Calculated properties

With r2SCAN meta-GGA, we obtain for PdS5V2 (space group #12) a largest spin moment within a sphere of 0.51 μB.
Calculations on As2CaSrZn (space group #36) with r2SCAN+rVV10 yield a mean electron effective mass of 0.33 m_e.
With r2SCAN+U, we obtain for VMoO2 (space group Pc) an electrons per atom (filled shells, V 3d) of 3.1, a band centre from the valence band top (filled shells, V 3d) of -2.49 eV, an electrons per atom (filled shells, Mo 4d) of 4.7, a band centre from the valence band top (filled shells, Mo 4d) of -2.44 eV, an electrons per atom (filled shells, O 2p) of 5.0 and a band centre from the valence band top (filled shells, O 2p) of -4.78 eV.
Calculations on CdCl6KPa (space group #163) with r2SCAN+rVV10 yield a magnetisation of 0.084 T.
Calculations on Cs3Li2PuCl9 (space group P-3m1) with r2SCAN+U yield a net magnetic moment of 0.27 μB/atom.
With r2SCAN+rVV10, we obtain for InSTl (space group #11) a formation energy of -0.42 eV/atom.
Calculations on BaCrSeO6 (space group C2) with r2SCAN shifted to the HSE06 gap yield a refractive index at 589 nm (at 19° from c) of 1.92, a refractive index at 589 nm (at 9° from b) of 2.06 and a refractive index at 589 nm (at 22° from a) of 2.12.
Calculations on CHfInZr (space group #187) with r2SCAN meta-GGA yield a shear modulus of 95.1 GPa, a Young's modulus of 230 GPa, a Poisson ratio of 0.21, a density of 9.15 g/cm³, a hydrostatic bulk modulus of 132 GPa and a universal anisotropy index of 0.06.